Computed values

Q: What does GGA-PBEsol give for half-Heusler NbFeSb ((001) plane strained biaxially by -3%, remaining dimensions unchanged)?
A: The strain energy per atom is 47.94 meV atom⁻¹ and the average in-plane stress (σxx + σyy)/2 (tensile > 0) is -15.76 GPa.

Task: estimate the GGA-PBEsol result for CaPd2SiAs (space group #107).
Answer: average DOS within approximately ±0.2 eV of the Fermi level 0.486 states/eV per atom, Hill shear modulus 37.41 GPa, Hill-averaged Young's modulus 100.9 GPa, stiffness matrix element C11 167.6 GPa, stiffness matrix element C12 54.25 GPa and stiffness matrix element C13 97.87 GPa

Q: What does GGA-PBEsol give for Ga2AlN3 (space group I-4m2) (-2.25% biaxial strain in the (110) plane) (remark: without LO-TO splitting)?
A: The highest-frequency Γ mode without LO–TO splitting is 746 cm^-1.

Task: estimate the rev-vdW-DF2 result for BaY3Al8 (space group #156) (remark: doubtful: it includes the strain energy of another functional's geometry).
Answer: ΔEf -0.4 eV/atom

Q: What does GGA-PBEsol give for ordered Sn0.5Ge0.5S0.5Se0.5 (space group #59)?
A: The lattice parameter a is 3.984 Å, the lattice parameter b is 5.653 Å, the lattice constant c is 8.030 Å, the ρ is 5.554 g/cm3, the mean nearest-neighbour distance is 2.750 Å and the minimum first-shell distance around Se is 2.821 Å.

Q: What does PET-OMat-S (machine-learned potential) give for MgCd2Se3 (space group #9)?
A: The cell volume per atom is 29 Å³ per atom.

Q: What does r²SCAN give for MgGa2Se4 (space group #121)?
A: The lowest optical phonon frequency at Γ (imaginary shown as negative) is 82.92 cm^-1, the mean κ_lat (T = 300 K) is 10.91 W m⁻¹ K⁻¹, the κ_lat ⊥ c at 300 K is 13.32 W m⁻¹ K⁻¹, the κL,c(300 K) is 6.108 W m⁻¹ K⁻¹ and the isotopically pure lattice thermal conductivity κ_pure at 300 K, averaged over x, y and z is 11.35 W m⁻¹ K⁻¹.

Q: What does GGA-PBEsol give for K3F2Br (space group #71) (uniaxial strain ε = +1.5% along [100])?
A: The lowest optical phonon frequency at Γ (imaginary shown as negative) is 47.33 cm^-1, the direction-averaged optical dielectric constant is 2.257 and the orientationally averaged refractive index in the long-wavelength limit is 1.502.

Q: What does HISS give for VPdGe (space group P-62m) (remark: not the ground state)?
A: The average DOS within approximately ±0.2 eV of the Fermi level is 0.337 states/eV per atom, the spin polarization near EF is 20.04 % and the highest spin moment of any atom is 2.394 μB.

Q: What does optB86b-vdW give for CsBaSrO6I (space group #146) (remark: doubtful: it includes the strain energy of another functional's geometry)?
A: The mixing enthalpy with respect to R3 CsSr2O6I and R3 CsBa2O6I is -0.331 meV atom⁻¹.

Q: What does GGA-PBEsol give for WRhO4 (space group #65)?
A: The bulk modulus B0 is 263 GPa.

Q: What does HSE12 give for TaRh (space group #123)?
A: The average DOS within approximately ±0.2 eV of the Fermi level is 0.594 states/eV per atom, the mean Fermi speed is 7.777 10⁵ m/s, the Hill shear modulus is 90.77 GPa, the Hill-averaged Young's modulus is 244.7 GPa, the stiffness matrix element C11 is 399.1 GPa and the stiffness matrix element C12 is 195.2 GPa.